orthorhombic AgInSeS (I2_12_12_1) by DFT-HSE06 -> energy of mixing ΔE_mix (reference states: AgInSe2 and AgInS2, both in space group I-42d) 4.152 meV per atom
tetragonal Li2ScAlO4 (I-42m) by DFT-HSE06 -> calculated lowest direct band-gap energy E_dir 6.843 eV
tetragonal BaMnCoP2 (I-4m2) by PBEsol+DMFT -> maximum dynamically screened moment of a d shell in the paramagnetic state 0.484 Bohr magnetons, largest instantaneous d-shell magnetic moment 1.996 Bohr magnetons, quasiparticle mass enhancement 1.420
rhombohedral Ga3Al2PAs4 (R3m) by DFT-r2SCAN -> lowest zone-center optical phonon frequency (negative if imaginary) 49.14 cm⁻¹
Nb4Rh4Sn3Sb (P-43m), on the lattice of Nb4Rh4Bi3Sb by DFT-r2SCAN -> lowest zone-center optical phonon frequency (negative if imaginary) 60.66 cm⁻¹
rhombohedral CdZn3Se3Te (R3m), at the lattice parameters of MgZn3Se3Te by PET-MAD-S 1.6 (machine-learned potential) (remark: without LO-TO splitting) -> highest phonon wavenumber at q = 0 (without LO–TO splitting) 238 cm⁻¹
cubic HfPdAgGa (F-43m), at the lattice parameters of HfPdCuGa by r2SCAN+rVV10 -> calculated band-gap energy 0.00 eV
Rh2Co4AlGa5 (I4/mmm) by DFT-HSE06 (remark: doubtful) -> ΔE_f -0.49 eV per atom